Simulation summary

r2SCAN+U run on SrZnNi(PO4)2 (P-1) finished: rms displacement of Sr along the a axis at 298 K = 0.101 Å, √⟨u_b²⟩ of Sr at 298 K = 0.088 Å, square root of the c-axis mean-square displacement (MSD) of Sr at 298 K = 0.083 Å, rms displacement of Zn along the a axis at 298 K = 0.077 Å, √⟨u_b²⟩ of Zn at 298 K = 0.106 Å, square root of the c-axis mean-square displacement (MSD) of Zn at 298 K = 0.100 Å
r2SCAN+U run on YVO₃ (P6₃cm, No. 185), 300 K finished: κ_L = 11 W/(m K), isotopically pure lattice thermal conductivity = 11 W/(m K), κ_lat (grain size 100 nm) = 6.2 W/(m K), thermal diffusivity α (lattice only) = 4.2 mm²/s, ρc_v = 2.60 MJ/(m³ K), heat-capacity-weighted anharmonic linewidth (% of frequency) = 1.8